Fe3Co2Pt3Ni4 in Pm, Cu substituting for Ni (next to 4 Fe, 5 Ni and 3 Pt), 1 in 8 by HSE12 -> DOS near EF (about ±0.4 eV) 0.231 states/eV per atom, spin polarisation in the vicinity of the Fermi level -25.47 %, net μ_spin per cell 36.18 μ_B, largest atomic spin magnetic moment 3.574 μ_B
Ta3NiS6 in P6322, Sn substituting for Ni, 1 in 4 by PBEsol+DMFT -> largest long-lived d-shell local moment in the paramagnetic state 0.506 μ_B, instantaneous d-shell moment (maximum over sites) 1.093 μ_B
lithium metasilicate (Li2SiO3) in Cmc21, (1 1 0) surface plane, film thickness 14.0 Å by DFT-r2SCAN -> specific surface energy 1.1 J m⁻²
CeSn3S8 in Pm-3m by MS1 -> DOS near EF (about ±0.4 eV) 0.768 states/eV per atom
ilmenite nickel titanium oxide, substitutional Cd on the Ni site, 1 out of 8 by r2SCAN+rVV10 (remark: not the ground state) -> net μ_spin per cell 14 μ_B, largest atomic spin magnetic moment 1.674 μ_B
Sc4IrCu2Al in R-3m by PET-MAD-S 1.6 (machine-learned potential) -> lowest zone-centre optic mode frequency (negative when imaginary) 68.67 cm-1
MgRuNiGa in F-43m, (110) surface, 4.2 Å film by DFT-r2SCAN -> DOS near EF (about ±0.2 eV) 1.169 states/eV per atom
Sc2GaAlN4 in C2/m, (010) surface, 7.7 Å film by DFT-PBEsol -> specific surface energy 2.6 J m⁻²